According to HSE06 hybrid DFT, Si2Te (Cmcm) (under 2 GPa) has a density of states within about 0.2 eV of the Fermi level of 0.044 states/eV per atom.